With optB88-vdW, we obtain for ZrO2 (Ccce) (on the lattice of TiO2) (remark: doubtful) a hole conductivity effective mass (directional harmonic mean) of 1.069 m₀.